Calculated properties

Compound  Space group  Method  Remark  Exothermicity of O2 uptake (RPA) [eV per molecule]
CdAsP  I212121, orthorhombic  the RPA on a reaction (on r²SCAN's orbitals)  -  6.45
cobalt antimony sulfide (CoSbS)  P213, cubic  the RPA on a reaction (on r²SCAN's orbitals)  -  4.19
chalcopyrite magnesium silicon arsenide  -  the RPA on a reaction (on r²SCAN's orbitals, with some energies from r²SCAN)  with the correction of another form of a product  9.58